First-principles data

aqueous [Ru(C3H4N2)3(H2O)3]³⁺, octahedral, doublet, ligand bound by 3 ring N, protonated at ring N ×3; ligand, in any protonation state: imidazole; ωB97M-V/SMD//B3LYP-D4 with no outer waters; lowest Wiberg bond order from Ru to the ligand's ring N: 0.49; highest Wiberg bond order from Ru to the ligand's ring N: 0.55; lowest Wiberg index between ruthenium and an aqua ligand: 0.27; largest Ru–water Wiberg bond order: 0.30